{"formula": "AlGaInP₃", "sg": "Cmc2₁, #36", "xc": "GGA-PBEsol", "direction-averaged hole mass m_h (harmonic mean) [m0]": 0.310, "shear modulus (VRH average) [GPa]": 40.98, "isotropic Young's modulus in the Voigt–Reuss–Hill (VRH) scheme [GPa]": 104.7, "Poisson's ratio from the Hill-averaged bulk and shear moduli": 0.277, "calculated Vickers hardness (empirical relation) [GPa]": 6.189}
{"formula": "YGaAl2N4", "sg": "Cm", "xc": "r²SCAN", "direction-averaged hole mass m_h (harmonic mean) [m0]": 1.632, "shear modulus (VRH average) [GPa]": 61.14, "isotropic Young's modulus in the Voigt–Reuss–Hill (VRH) scheme [GPa]": 163.3, "Poisson's ratio from the Hill-averaged bulk and shear moduli": 0.336, "polycrystalline longitudinal sound velocity [km/s]": 7.440}
{"formula": "CdNaKS₂", "sg": "P2/c, #13", "xc": "LMBJ", "remark": "doubtful", "direction-averaged hole mass m_h (harmonic mean) [m0]": 3.917}
{"formula": "RbMgCuSe2", "sg": "Cmme", "xc": "r²SCAN", "remark": "doubtful", "direction-averaged hole mass m_h (harmonic mean) [m0]": 1.250}
{"formula": "MgAg₂I₄", "sg": "P4̄2m, #111", "xc": "GGA-PBEsol", "direction-averaged hole mass m_h (harmonic mean) [m0]": 0.587, "shear modulus (VRH average) [GPa]": 5.89, "isotropic Young's modulus in the Voigt–Reuss–Hill (VRH) scheme [GPa]": 15.74, "second-order elastic constant C11 [GPa]": 21.39, "second-order elastic constant C12 [GPa]": 12.54}
{"formula": "Cd6Te5Se", "sg": "Cm", "xc": "r²SCAN", "direction-averaged hole mass m_h (harmonic mean) [m0]": 0.235, "frequency of the highest optical mode at Γ in the computed cell [cm-1]": 172.9, "E_mix (ref. CdSe and CdTe, both R3m) [meV/atom]": 8.348}
{"formula": "SrIn2P2", "sg": "R-3m", "xc": "GGA-PBEsol", "remark": "doubtful: the gap is so narrow that the bands may be inverted", "direction-averaged hole mass m_h (harmonic mean) [m0]": 0.069}
{"formula": "Rb₄HI₃", "sg": "Pm3̄m, #221", "xc": "GGA-PBEsol", "direction-averaged hole mass m_h (harmonic mean) [m0]": 5.316, "shear modulus (VRH average) [GPa]": 5.59, "isotropic Young's modulus in the Voigt–Reuss–Hill (VRH) scheme [GPa]": 14.36, "frequency of the highest optical mode at Γ in the computed cell [cm-1]": 173.1, "Poisson's ratio from the Hill-averaged bulk and shear moduli": 0.284, "polycrystalline longitudinal sound velocity [km/s]": 2.379}
{"formula": "vacancy-ordered double perovskite Rb₂TeBr₆", "case": "in the unit cell of Cs₂TeBr₆", "xc": "GGA-PBEsol", "direction-averaged hole mass m_h (harmonic mean) [m0]": 1.592}
{"formula": "KRbCs₂Cl₂F₂", "sg": "P2/m, #10", "xc": "PBEsol+D3(BJ)", "remark": "doubtful", "direction-averaged hole mass m_h (harmonic mean) [m0]": 3.735}
{"formula": "LaRbO₂", "sg": "R3̄m, #166", "xc": "r²SCAN+D3(BJ)", "remark": "doubtful", "direction-averaged hole mass m_h (harmonic mean) [m0]": 1.294}
{"formula": "Zn₄CdS₃Te₂", "sg": "Imm2, #44", "xc": "vdW-DF-C09", "direction-averaged hole mass m_h (harmonic mean) [m0]": 0.518}
{"formula": "Nb₂Mg₂O₇", "sg": "C2/m, #12", "xc": "DFT-LDA", "direction-averaged hole mass m_h (harmonic mean) [m0]": 1.473}
{"formula": "ZnBa₃O₄", "sg": "R3̄c, #167", "xc": "r²SCAN+D4", "direction-averaged hole mass m_h (harmonic mean) [m0]": 1.078}
{"formula": "VNbCoO₆", "sg": "P1, #1", "xc": "HSE", "remark": "doubtful", "direction-averaged hole mass m_h (harmonic mean) [m0]": 4.561}
{"formula": "Zn₂CdMg₂O₅", "sg": "R3m, #160", "xc": "DFT-LDA", "direction-averaged hole mass m_h (harmonic mean) [m0]": 0.614}
{"formula": "NbBiO₄", "sg": "Cmc2₁, #36", "xc": "EV93", "direction-averaged hole mass m_h (harmonic mean) [m0]": 1.653}
{"formula": "Ga2Al5As7", "sg": "R3m", "xc": "r²SCAN", "direction-averaged hole mass m_h (harmonic mean) [m0]": 0.249}
{"formula": "LaYTl2TeS3", "sg": "Pm", "xc": "vdW-DF-cx", "direction-averaged hole mass m_h (harmonic mean) [m0]": 0.438}
{"formula": "SnSi₂Ge₃N₈", "sg": "Pm, #6", "xc": "r²SCAN", "direction-averaged hole mass m_h (harmonic mean) [m0]": 1.427, "frequency of the highest optical mode at Γ in the computed cell [cm-1]": 1009, "E_mix (ref. SnSi₅N₈ and SnGe₅N₈, both Pm) [meV/atom]": -2.970}
{"formula": "Ag₃Na₂KSbP", "sg": "R3m, #160", "xc": "GGA-PBEsol", "direction-averaged hole mass m_h (harmonic mean) [m0]": 0.225}
{"formula": "CdZnO₄", "sg": "P2₁/c, #14", "xc": "GGA-PBEsol", "direction-averaged hole mass m_h (harmonic mean) [m0]": 1.110, "shear modulus (VRH average) [GPa]": 49.03, "isotropic Young's modulus in the Voigt–Reuss–Hill (VRH) scheme [GPa]": 131.4, "frequency of the highest optical mode at Γ in the computed cell [cm-1]": 852.6, "E_mix (ref. ZnO₂ and CdO₂, both Pa3̄) [meV/atom]": 25.80, "Poisson's ratio from the Hill-averaged bulk and shear moduli": 0.340}
{"formula": "KBTiO4", "sg": "I-4", "xc": "r²SCAN", "remark": "doubtful", "direction-averaged hole mass m_h (harmonic mean) [m0]": 2.151}
{"formula": "InIrZrMg", "sg": "F4̄3m, #216", "xc": "EV93", "direction-averaged hole mass m_h (harmonic mean) [m0]": 0.579}
{"formula": "Ba4PI4Br", "sg": "C2/m", "xc": "r²SCAN", "direction-averaged hole mass m_h (harmonic mean) [m0]": 1.154, "frequency of the highest optical mode at Γ in the computed cell [cm-1]": 197.2}
{"formula": "Sr2HgP2", "sg": "I4/mmm", "xc": "LAK", "direction-averaged hole mass m_h (harmonic mean) [m0]": 0.472}
{"formula": "SnBe₂GeP₂As₂", "sg": "C2, #5", "xc": "DFT-LDA", "direction-averaged hole mass m_h (harmonic mean) [m0]": 0.191, "shear modulus (VRH average) [GPa]": 53.12, "isotropic Young's modulus in the Voigt–Reuss–Hill (VRH) scheme [GPa]": 130.7, "frequency of the highest optical mode at Γ in the computed cell [cm-1]": 597.0, "Poisson's ratio from the Hill-averaged bulk and shear moduli": 0.230, "polycrystalline longitudinal sound velocity [km/s]": 5.776}
{"formula": "InAl3P2SbAs", "sg": "Cm", "xc": "r²SCAN", "direction-averaged hole mass m_h (harmonic mean) [m0]": 0.305, "frequency of the highest optical mode at Γ in the computed cell [cm-1]": 389.8, "E_mix (ref. InAl₃P₂Sb₂ and InAl₃P₂As₂, both Cmm2) [meV/atom]": 12.47}
{"formula": "NbInF₆", "sg": "Fm3̄m, #225", "xc": "r²SCAN", "direction-averaged hole mass m_h (harmonic mean) [m0]": 1.137}
{"formula": "Tl₂HgCl₂", "sg": "I4/mmm, #139", "xc": "DFT-LDA", "direction-averaged hole mass m_h (harmonic mean) [m0]": 2.051}
{"formula": "Zr₂CaSrO₆", "sg": "Imm2, #44", "xc": "r²SCAN", "remark": "doubtful", "direction-averaged hole mass m_h (harmonic mean) [m0]": 2.200}
{"formula": "Mg2PbSnTe4", "sg": "Pmm2", "xc": "r²SCAN+rVV10", "direction-averaged hole mass m_h (harmonic mean) [m0]": 0.224}